## an extra K atom in amorphous SiOCN with 11% H, charge +1, mean over cells
PBEsol on r²SCAN geometries results
remark: not checked against measurements; the glass is a bond-switching model
effective migration barrier over 10 Å, measured from the lowest site: 1.02 eV

## an extra Tl atom in amorphous InGaZnO4, charge +1, mean over cells
DFT (r2SCAN) results
remark: not checked against measurements; a learned potential made the glass; charge or spin leaves the guest in some cells; a lower path may be missing
effective migration barrier over 10 Å, measured from the lowest site: 2.62 eV

## borosilicate glass with 4 B per 15 Si and one extra Mo atom, charge 0, mean over cells
HSE06 on r²SCAN geometries results
remark: not checked against measurements; the glass is a bond-switching model
effective migration barrier over 10 Å, measured from the lowest site: 1.84 eV

## added Co atom in a-Si2N2O, charge 0, mean over cells
r²SCAN+rVV10 on r²SCAN geometries results
remark: not checked against measurements; a learned potential made the glass; charge or spin leaves the guest in some cells; an electronic state is unsure; the guest binds to a flaw of the glass in some cells
effective migration barrier over 10 Å, measured from the lowest site: 2.45 eV

## added Mo atom in a-Si4O5N2, charge 0, mean over cells
DD-PBE0 on r²SCAN geometries results
remark: not checked against measurements; a learned potential made the glass; a lower path may be missing
effective migration barrier over 10 Å, measured from the lowest site: 3.64 eV

## added Al atom in a-TiSi2O6, charge +3, mean over cells
DFT (r2SCAN) results
remark: not checked against measurements; a learned potential made the glass
effective migration barrier over 10 Å, measured from the lowest site: 3.08 eV

## low-density a-SiO2 with one extra Li atom, charge +1, mean over cells
DD-PBE0 on r²SCAN geometries results
remark: not checked against measurements; the glass is a bond-switching model
effective migration barrier over 10 Å, measured from the lowest site: 0.67 eV

## an extra Li atom in amorphous CaMgSi2O6, charge +1, mean over cells
PBEsol on r²SCAN geometries results
remark: not checked against measurements; a learned potential made the glass
effective migration barrier over 10 Å, measured from the lowest site: 1.03 eV

## added Y atom in a-Si4O5N2, charge 0, mean over cells
PBEsol on r²SCAN geometries results
remark: not checked against measurements; a learned potential made the glass; charge or spin leaves the guest in some cells; a lower path may be missing
effective migration barrier over 10 Å, measured from the lowest site: 3.15 eV

## added Co atom in a-TiO2, charge +2, mean over cells
DD-PBE0 on r²SCAN geometries results
remark: not checked against measurements; a learned potential made the glass; a saddle is unconfirmed
effective migration barrier over 10 Å, measured from the lowest site: 2.08 eV

## Rb_i in a-SiCN:H ([H] = 39 at.%), charge +1, mean over cells
DD-PBE0 on r²SCAN geometries results
remark: not checked against measurements; the glass is a bond-switching model
effective migration barrier over 10 Å, measured from the lowest site: 0.81 eV

## added Cu atom in a-SnO2, charge +2, mean over cells
HSE06 on r²SCAN geometries results
remark: not checked against measurements; a learned potential made the glass
effective migration barrier over 10 Å, measured from the lowest site: 2.54 eV

## added Zn atom in a-LaAlO3, charge +2, mean over cells
PBEsol on r²SCAN geometries results
remark: not checked against measurements; a learned potential made the glass; a lower path may be missing
effective migration barrier over 10 Å, measured from the lowest site: 2.13 eV

## one In atom inserted into an a-C:H network containing 36% hydrogen, charge +1, mean over cells
HSE06 on r²SCAN geometries results
remark: not checked against measurements; the glass is a bond-switching model
effective migration barrier over 10 Å, measured from the lowest site: 1.74 eV

## extra Ru atom in amorphous SiO2 with one OH group per six Si, charge +1, mean over cells
HSE06 on r²SCAN geometries results
remark: not checked against measurements; the glass is a bond-switching model; an electronic state is unsure
effective migration barrier over 10 Å, measured from the lowest site: 1.31 eV

## added K atom in a-LaAlO3, charge +1, mean over cells
r²SCAN+rVV10 on r²SCAN geometries results
remark: not checked against measurements; a learned potential made the glass
effective migration barrier over 10 Å, measured from the lowest site: 2.87 eV

## Li_i in a-SiCN:H ([H] = 21 at.%), charge +1, mean over cells
HSE06 on r²SCAN geometries results
remark: not checked against measurements; the glass is a bond-switching model; the guest binds to a flaw of the glass in some cells
effective migration barrier over 10 Å, measured from the lowest site: 1.38 eV

## added Co atom in a-Si3N4, charge +1, mean over cells
DFT (r2SCAN) results
remark: not checked against measurements; a learned potential made the glass; the guest binds to a flaw of the glass in some cells; a lower path may be missing
effective migration barrier over 10 Å, measured from the lowest site: 2.58 eV

## a-SiOₓ with x = 1.5 and one extra Al atom, charge 0, mean over cells
HSE06 on r²SCAN geometries results
remark: not checked against measurements; the glass is a bond-switching model
effective migration barrier over 10 Å, measured from the lowest site: 2.20 eV

## interstitial In atom in a-SiC:H with 42% H, charge 0, mean over cells
HSE06 on r²SCAN geometries results
remark: not checked against measurements; the glass is a bond-switching model
effective migration barrier over 10 Å, measured from the lowest site: 1.92 eV

## one extra Co atom in 7% F fluorosilicate glass (SiOF), charge 0, mean over cells
r²SCAN+rVV10 on r²SCAN geometries results
remark: not checked against measurements; the glass is a bond-switching model
effective migration barrier over 10 Å, measured from the lowest site: 1.08 eV

## added Ca atom in a-AlN, charge +2, mean over cells
DFT (r2SCAN) results
remark: not checked against measurements; a learned potential made the glass; a lower path may be missing
effective migration barrier over 10 Å, measured from the lowest site: 3.53 eV

## one extra Cd atom in 7% F fluorosilicate glass (SiOF), charge 0, mean over cells
PBEsol on r²SCAN geometries results
remark: not checked against measurements; the glass is a bond-switching model
effective migration barrier over 10 Å, measured from the lowest site: 1.17 eV

## an extra Cu atom in hydrogenated amorphous silicon nitride (SiN:H) with 20% H, charge +1, mean over cells
DFT (r2SCAN) results
remark: not checked against measurements; the glass is a bond-switching model; the guest binds to a flaw of the glass in some cells
effective migration barrier over 10 Å, measured from the lowest site: 1.44 eV